According to r2SCAN+rVV10, the Ru(10-10) surface carrying 8.7 adsorbed fluorine atoms per nm², with no termination before adsorption (0.92 nm² cell) (remark: its electronic state is in doubt; r2SCAN+rVV10's magnetism here may be an artefact) has a Bader charge state (average net charge) of newly added F attached to 2 Ru of -0.60 e and a ⟨d(F–Ru)⟩ for added F bonded to 2 Ru of 2.048 Å.
According to r2SCAN+rVV10, H-passivated Ge(111), one H per top Ge, with 14.4 nm⁻² O added by adsorption (1.25 nm² cell) (remark: a rebuilt layer, which a real surface needn't reach) has a Bader charge state (average net charge) of newly added O attached to 2 Ge of -1.28 e and a ⟨d(O–Ge)⟩ for added O bonded to 2 Ge of 1.775 Å.